- intermetallic Ta4V4AlSn3 (space group P2/m): MACE-MPA-0 (machine-learned potential) transverse wave speed c_T in a polycrystalline solid 2.781 km/s, Debye temperature Θ_D from the average sound velocity 354.0 K
- MgCd2Zn2S5 (space group Imm2): HSEsol transverse wave speed c_T in a polycrystalline solid 2.428 km/s, Debye temperature Θ_D from the average sound velocity 290.2 K
- intermetallic BaYLiAg (space group I4/mmm): SevenNet-l3i5 (machine-learned potential) transverse wave speed c_T in a polycrystalline solid 1.439 km/s, Debye temperature Θ_D from the average sound velocity 152.2 K
- scandium cobalt carbide (ScCoC2) (space group Amm2): GGA-PBEsol transverse wave speed c_T in a polycrystalline solid 4.520 km/s, Debye temperature Θ_D from the average sound velocity 690.0 K
- MgAs2O6 (space group C2/m): GGA-PBEsol transverse wave speed c_T in a polycrystalline solid 3.007 km/s, Debye temperature Θ_D from the average sound velocity 427.0 K
- SrCa2SSe2 (space group Immm): GGA-PBEsol transverse wave speed c_T in a polycrystalline solid 2.981 km/s, Debye temperature Θ_D from the average sound velocity 333.1 K
- NbAl (space group Cmmm): GGA-PBEsol transverse wave speed c_T in a polycrystalline solid 3.503 km/s, Debye temperature Θ_D from the average sound velocity 458.2 K
- ordered Ru2NiAl0.5Ga2.5 (space group I4mm): PET-OMat-S (machine-learned potential) transverse wave speed c_T in a polycrystalline solid 2.890 km/s, Debye temperature Θ_D from the average sound velocity 405.1 K
- magnesium sulfide (Mg6S5) (space group C2/m): GGA-PBEsol transverse wave speed c_T in a polycrystalline solid 4.317 km/s, Debye temperature Θ_D from the average sound velocity 539.0 K
- TaW (space group Cmmm): GGA-PBEsol transverse wave speed c_T in a polycrystalline solid 2.110 km/s, Debye temperature Θ_D from the average sound velocity 277.7 K
- ordered KTe0.5S1.5 (space group Cc): r²SCAN transverse wave speed c_T in a polycrystalline solid 1.812 km/s, Debye temperature Θ_D from the average sound velocity 189.8 K
- Na4H2O2BrCl (space group Pm): SevenNet-l3i5 (machine-learned potential) transverse wave speed c_T in a polycrystalline solid 1.970 km/s, Debye temperature Θ_D from the average sound velocity 256.4 K
- Sc5Ga3N8 (space group Immm): GGA-PBEsol transverse wave speed c_T in a polycrystalline solid 5.137 km/s, Debye temperature Θ_D from the average sound velocity 770.6 K
- SnSi2Ge2O9 (space group C2): HSE transverse wave speed c_T in a polycrystalline solid 3.317 km/s, Debye temperature Θ_D from the average sound velocity 481.1 K
- K5AuIBr3 (space group Cm): PET-OMAD-S (machine-learned potential) transverse wave speed c_T in a polycrystalline solid 1.371 km/s, Debye temperature Θ_D from the average sound velocity 136.4 K
- ordered Rb0.5Na0.5Mg0.25Zn0.75As (space group Fmm2): GGA-PBEsol transverse wave speed c_T in a polycrystalline solid 1.900 km/s, Debye temperature Θ_D from the average sound velocity 216.2 K
- BeZnGe2P2As2 (space group P1): PET-OMAD-S+D3(BJ) (machine-learned potential) transverse wave speed c_T in a polycrystalline solid 3.164 km/s, Debye temperature Θ_D from the average sound velocity 392.0 K
- intermetallic Ta2AgPd3 (space group Pm): GGA-PBEsol transverse wave speed c_T in a polycrystalline solid 2.335 km/s, Debye temperature Θ_D from the average sound velocity 312.1 K
- ordered AlTe0.5Se0.5 (space group C2): SevenNet-l3i5 (machine-learned potential) transverse wave speed c_T in a polycrystalline solid 2.597 km/s, Debye temperature Θ_D from the average sound velocity 304.4 K
- titanium hafnium germanide (TiHf2Ge6) (space group C222): GGA-PBEsol transverse wave speed c_T in a polycrystalline solid 3.190 km/s, Debye temperature Θ_D from the average sound velocity 410.4 K
- magnesium vanadium oxide (MgVO3) (space group Cmcm): HISS transverse wave speed c_T in a polycrystalline solid 3.688 km/s, Debye temperature Θ_D from the average sound velocity 516.1 K
- Au4Se4BrCl3 (space group P1): HSE06+D3(BJ) transverse wave speed c_T in a polycrystalline solid 1.280 km/s, Debye temperature Θ_D from the average sound velocity 144.2 K
- Cs2ThCl4IBr (space group Cm): GGA-PBEsol transverse wave speed c_T in a polycrystalline solid 0.941 km/s, Debye temperature Θ_D from the average sound velocity 94.71 K
- CaAl (space group Cmcm): GGA-PBEsol transverse wave speed c_T in a polycrystalline solid 3.495 km/s, Debye temperature Θ_D from the average sound velocity 388.2 K